| Formula | Space group | Case | Functional | Result |
|---|---|---|---|---|
| Rh$_3$AgCu$_2$Al$_2$ | Pmmm | +0.8% uniaxial strain along [010] | r²SCAN | first-shell Rh bond distance (max.) 2.645 Å; average lateral strain -0.220 % |
| CrRu$_2$Rh$_6$ | C2/m | +2.4% biaxial strain in the (001) plane | r²SCAN | first-shell Rh bond distance (max.) 2.951 Å; strain perpendicular to the (001) plane -1.472 % |
| TaMoRh8 | Cmmm | +2% biaxial strain in the (001) plane | r²SCAN | first-shell Rh bond distance (max.) 2.804 Å; strain perpendicular to the (001) plane -2.214 % |
| MgRh4Al3 | Cmmm | +1% biaxial strain in the (001) plane | r²SCAN | first-shell Rh bond distance (max.) 3.135 Å; strain perpendicular to the (001) plane -0.635 % |
| RhSn$_2$ | Cmce | -2% uniaxial strain along [100] | r²SCAN | first-shell Rh bond distance (max.) 2.866 Å; average lateral strain 0.571 % |
| WCo$_4$Rh$_4$ | Cm | -1% biaxial strain in the (100) plane | PBEsol | first-shell Rh bond distance (max.) 2.675 Å; strain perpendicular to the (100) plane 0.646 % |